Relaxed structures from a DFT study of the aqueous cleavage of the In-O bond of [In(OH)3-OSi(OH)3]⁻ (a cluster model of a silicate of In) by HF with H3O⁺; 3 further explicit waters, its parts already together

They can include metastable forms and fragments. Learned potentials proposed many of the starting structures.

The products' complex (1 F, 16 H, 1 In, 11 O and 1 Si atoms, singlet), relaxed in B3LYP-D4 in a continuum of water:
30
pbc="F F F"
O -1.801 0.981 2.747
Si -0.742 1.893 1.886
O -0.791 3.411 2.507
O 0.792 1.39 2.057
O -1.174 1.934 0.301
In 0.541 -1.223 -1.079
O 0.98 0.256 -2.745
O -1.399 -0.449 -0.65
O 0.278 -2.738 0.618
F -0.167 -2.581 -2.467
O 1.757 -0.091 0.197
O -1.926 -1.551 1.661
O 2.524 -2.313 -1.629
O 0.522 2.67 -1.732
H -1.907 0.039 2.467
H -1.656 3.831 2.621
H 1.179 0.808 1.311
H 0.815 1.19 -2.411
H -1.999 -0.564 -1.401
H -0.498 -2.453 1.167
H 2.398 -3.227 -1.935
H 0.417 0.143 -3.528
H -2.754 -2.048 1.741
H 2.367 0.449 -0.327
H -1.909 -1.168 0.731
H 3.15 -2.367 -0.888
H -1.324 1.021 -0.128
H 1.342 3.036 -1.365
H -0.054 2.489 -0.949
H 1.039 -2.766 1.22

The reactants' complex (1 F, 16 H, 1 In, 11 O and 1 Si atoms, singlet), relaxed in B3LYP-D4 in a continuum of water:
30
pbc="F F F"
O -2.955 0.28 0.173
Si -1.746 1.305 -0.213
O -1.67 1.575 -1.851
O -2.119 2.773 0.439
O -0.29 0.787 0.217
In 1.216 -0.392 -0.667
O -0.828 -2.043 2.377
O 2.808 -1.307 -1.622
O 2.681 1.219 0.003
F -2.252 -2.177 0.221
O 1.184 2.127 2.017
O 0.788 0.802 -2.574
O -0.23 -2.014 -1.241
O 1.491 -1.484 1.283
H -2.728 -0.697 0.189
H -2.476 1.77 -2.351
H -2.385 2.801 1.37
H -1.426 -2.145 1.583
H -0.147 1.131 -2.536
H 2.315 1.664 0.817
H -1.072 -2.095 -0.669
H -0.838 -2.904 2.823
H 0.975 3.074 2.005
H 0.497 1.696 1.443
H 0.865 0.272 -3.384
H 2.679 -2.267 -1.6
H -0.526 -1.942 -2.162
H 0.619 -1.699 1.747
H 2.019 -0.975 1.919
H 3.553 0.866 0.245
